the gas-phase reaction InCl3(py) → InCl3 + pyridine (py: pyridine) was studied in ωB97M-V//PBE0-D3(BJ) (remark: this method missed its lab check), where its free energy change ΔG for the reaction at 700 K, 1 bar equals 21 kJ/mol.